Simulation summary

monoclinic ZrO₂ (P2₁/c), substitutional iron impurity at the zirconium site (Fe_Zr), charge +1, spin 5/2, about C1 symmetry, nucleus: Zr with 7 O at 2.04 to 2.29 Å, 3.15 Å from the atom with the most spin by r²SCAN on HSE06 geometries (remark: hardly checked against measurements for such a metal; the isotropic part lacks core polarization; in a test radical the isotropic part was over 25% off the all-electron value) => axial hyperfine parameter b of ⁹¹Zr (defined by A∥ = a + 2b) -0.53 MHz
ordered Hf₀.₅Zr₀.₅O₂ (Pc), nitrogen–vacancy defect pair (N_O–V_O), polar orthorhombic phase, Hf and Zr in alternate (001) planes, charge 0, spin 1/2, on the O site with 1 Hf and 2 Zr at a mean 2.11 Å and the O site with 2 Hf and 2 Zr at a mean 2.19 Å, about C1 symmetry, nucleus: Zr with 6 O at 2.10 to 2.22 Å, with the most spin by DD-PBE0 on HSE06 geometries (remark: the isotropic part lacks core polarization) => axial hyperfine parameter b of ⁹¹Zr (defined by A∥ = a + 2b) -16.3 MHz